Relaxed structures from a DFT study of N on P's site next to a vacancy of P in GaP (F-43m)

They can include metastable forms, forms that only their symmetry keeps from distorting, and reference structures, such as a clean host or a free molecule. Many lattices were held, and may come from another functional. Learned potentials proposed many of the starting structures, and made any amorphous part.

A supercell with the defect (32 Ga, 1 N and 30 P atoms, charge +1), relaxed in r2SCAN:
63
Lattice="0 0 10.9039 0 10.9039 0 -10.9039 0 0" pbc="T T T"
Ga -2.752 2.759 0.032
Ga -10.886 5.479 0.012
Ga -2.863 8.111 0.035
Ga -8.217 8.192 0.01
Ga -0.036 10.858 0.028
Ga -5.397 5.627 0.051
P -6.812 9.534 1.343
P -9.542 1.356 1.361
P -4.078 1.351 1.369
P -1.342 4.146 1.414
P -6.761 4.15 1.354
P -9.574 6.816 1.424
P -1.422 9.408 1.42
Ga -5.412 8.108 2.581
Ga -10.88 2.711 2.748
Ga -5.415 2.758 2.698
Ga -8.173 5.441 2.724
Ga -8.192 10.879 2.73
Ga -2.724 10.874 2.722
Ga -0.147 7.998 2.893
Ga -2.272 5.392 3.177
P -6.771 6.806 4.041
P -4.028 9.409 4.024
P -1.359 1.342 4.087
P -6.792 1.369 4.073
P -9.569 4.13 4.098
P -4.033 4.146 4.107
N -1.303 6.789 4.147
P -9.589 9.487 4.084
Ga -2.556 8 5.301
Ga -0.082 5.595 5.367
Ga -8.159 8.19 5.423
Ga -5.42 10.857 5.412
Ga -8.179 2.739 5.455
Ga -2.698 2.709 5.471
Ga -5.437 5.48 5.466
Ga -10.893 10.893 5.459
P -9.539 1.366 6.814
P -4.086 1.354 6.809
P -6.803 4.102 6.809
P -1.351 4.13 6.783
P -9.566 6.84 6.787
P -4.025 6.817 6.778
P -6.81 9.548 6.792
P -1.364 9.488 6.762
Ga -5.439 8.191 8.136
Ga -8.179 0.006 8.173
Ga -10.897 2.74 8.174
Ga -5.451 2.751 8.192
Ga -2.725 5.441 8.179
Ga -8.193 5.45 8.159
Ga -0.027 8.191 8.194
Ga -2.718 10.878 8.16
P -6.816 1.376 9.535
P -9.542 4.101 9.55
P -6.828 6.847 9.525
P -9.56 9.548 9.542
P -4.106 9.534 9.541
P -1.376 1.369 9.56
P -4.096 4.151 9.59
P -1.407 6.805 9.581
Ga -5.462 0.014 10.891
Ga -8.157 2.751 10.901

A supercell with the defect (32 Ga, 1 N and 30 P atoms, charge +1), relaxed in HSE06:
63
Lattice="0 0 10.9039 0 10.9039 0 -10.9039 0 0" pbc="T T T"
Ga -2.751 2.759 0.032
Ga -10.887 5.478 0.013
Ga -2.867 8.109 0.039
Ga -8.218 8.191 0.011
Ga -0.035 10.858 0.03
Ga -5.398 5.631 0.051
P -6.811 9.533 1.342
P -9.542 1.358 1.362
P -4.078 1.352 1.369
P -1.344 4.148 1.416
P -6.76 4.154 1.354
P -9.577 6.817 1.426
P -1.422 9.406 1.422
Ga -5.408 8.106 2.578
Ga -10.882 2.711 2.748
Ga -5.416 2.758 2.698
Ga -8.174 5.441 2.725
Ga -8.192 10.878 2.73
Ga -2.724 10.874 2.723
Ga -0.152 7.993 2.899
Ga -2.273 5.396 3.176
P -6.769 6.807 4.039
P -4.026 9.405 4.023
P -1.36 1.343 4.088
P -6.793 1.369 4.073
P -9.572 4.132 4.098
P -4.033 4.147 4.105
N -1.304 6.785 4.144
P -9.592 9.486 4.083
Ga -2.55 7.994 5.296
Ga -0.084 5.6 5.365
Ga -8.158 8.19 5.422
Ga -5.419 10.855 5.411
Ga -8.18 2.739 5.455
Ga -2.701 2.71 5.471
Ga -5.437 5.479 5.465
Ga -10.893 10.891 5.46
P -9.54 1.366 6.814
P -4.087 1.353 6.809
P -6.803 4.101 6.809
P -1.35 4.131 6.781
P -9.565 6.84 6.787
P -4.023 6.817 6.774
P -6.81 9.548 6.792
P -1.366 9.485 6.761
Ga -5.437 8.19 8.134
Ga -8.178 0.006 8.174
Ga -10.898 2.739 8.174
Ga -5.449 2.751 8.193
Ga -8.192 5.45 8.16
Ga -2.724 5.442 8.178
Ga -0.026 8.19 8.195
Ga -2.718 10.877 8.161
P -6.816 1.377 9.536
P -9.544 4.102 9.549
P -6.829 6.85 9.523
P -9.56 9.549 9.542
P -4.107 9.533 9.541
P -1.376 1.369 9.56
P -4.095 4.154 9.592
P -1.409 6.806 9.583
Ga -5.461 0.013 10.892
Ga -8.157 2.753 10.902

A supercell with the defect (32 Ga, 1 N and 30 P atoms, charge +1), relaxed in PBEsol:
63
Lattice="0 0 10.9039 0 10.9039 0 -10.9039 0 0" pbc="T T T"
Ga -2.753 2.76 0.031
Ga -10.886 5.48 0.013
Ga -2.866 8.11 0.036
Ga -8.217 8.191 0.011
Ga -0.034 10.857 0.029
Ga -5.399 5.631 0.05
P -6.813 9.536 1.343
P -9.542 1.359 1.361
P -4.078 1.352 1.369
P -1.34 4.144 1.413
P -6.761 4.153 1.352
P -9.575 6.818 1.426
P -1.421 9.406 1.42
Ga -5.41 8.108 2.58
Ga -10.882 2.71 2.75
Ga -5.417 2.759 2.696
Ga -8.173 5.441 2.724
Ga -8.193 10.88 2.73
Ga -2.725 10.873 2.723
Ga -0.151 7.994 2.899
Ga -2.265 5.387 3.184
P -6.771 6.807 4.04
P -4.028 9.407 4.025
P -1.36 1.34 4.088
P -6.792 1.369 4.073
P -9.57 4.131 4.098
P -4.035 4.143 4.109
N -1.3 6.789 4.148
P -9.59 9.487 4.084
Ga -2.55 7.995 5.297
Ga -0.084 5.597 5.365
Ga -8.158 8.191 5.422
Ga -5.421 10.855 5.412
Ga -8.18 2.739 5.455
Ga -2.699 2.709 5.47
Ga -5.436 5.481 5.466
Ga -10.893 10.892 5.46
P -9.539 1.366 6.814
P -4.087 1.354 6.807
P -6.803 4.101 6.809
P -1.351 4.13 6.781
P -9.566 6.84 6.787
P -4.022 6.818 6.777
P -6.811 9.548 6.793
P -1.365 9.487 6.763
Ga -5.438 8.19 8.135
Ga -8.178 0.006 8.174
Ga -10.898 2.739 8.174
Ga -5.451 2.75 8.192
Ga -8.194 5.449 8.159
Ga -2.724 5.441 8.178
Ga -0.026 8.191 8.194
Ga -2.718 10.879 8.16
P -6.816 1.377 9.535
P -9.543 4.101 9.55
P -6.83 6.848 9.522
P -9.559 9.548 9.542
P -4.106 9.535 9.54
P -1.376 1.369 9.561
P -4.098 4.153 9.59
P -1.408 6.806 9.581
Ga -5.461 0.014 10.892
Ga -8.158 2.752 10.901

A supercell with the defect (32 Ga, 1 N and 30 P atoms, charge +1), relaxed in RPBE:
63
Lattice="0 0 10.9039 0 10.9039 0 -10.9039 0 0" pbc="T T T"
Ga -8.154 2.758 -0.001
Ga -2.755 2.761 0.028
Ga -10.889 5.485 0.009
Ga -8.214 8.192 0.009
Ga -0.044 10.851 0.029
Ga -5.355 5.684 0.094
Ga -2.915 8.067 0.081
P -6.748 4.167 1.347
P -6.8 9.524 1.346
P -9.54 1.352 1.359
P -4.078 1.351 1.37
P -1.348 4.148 1.406
P -9.573 6.82 1.424
P -1.432 9.396 1.416
Ga -5.367 8.066 2.531
Ga -10.884 2.711 2.744
Ga -5.419 2.76 2.693
Ga -8.171 5.441 2.723
Ga -8.186 10.873 2.732
Ga -2.724 10.871 2.723
Ga -0.147 8.002 2.89
Ga -2.287 5.399 3.163
P -6.76 6.811 4.026
P -4.032 9.396 4.014
P -1.362 1.342 4.086
P -6.791 1.369 4.071
P -9.569 4.129 4.097
P -4.043 4.148 4.101
N -1.305 6.792 4.143
P -9.59 9.487 4.082
Ga -2.56 8.002 5.3
Ga -0.079 5.592 5.369
Ga -8.153 8.19 5.416
Ga -5.419 10.851 5.403
Ga -8.179 2.738 5.453
Ga -2.704 2.712 5.468
Ga -5.441 5.486 5.464
Ga -10.894 10.893 5.459
P -9.54 1.366 6.814
P -4.088 1.351 6.812
P -6.802 4.102 6.808
P -1.35 4.129 6.783
P -9.559 6.838 6.792
P -4.024 6.82 6.779
P -6.809 9.548 6.792
P -1.368 9.486 6.762
Ga -5.439 8.191 8.138
Ga -8.178 0.007 8.173
Ga -10.9 2.738 8.174
Ga -5.449 2.758 8.197
Ga -8.186 5.448 8.167
Ga -2.724 5.441 8.181
Ga -0.032 8.19 8.198
Ga -2.717 10.873 8.167
P -6.815 1.378 9.536
P -6.818 6.845 9.534
P -9.56 9.548 9.542
P -1.378 1.369 9.562
P -9.545 4.102 9.552
P -4.101 4.168 9.603
P -1.421 6.812 9.592
P -4.103 9.524 9.553
Ga -5.462 0.011 10.891
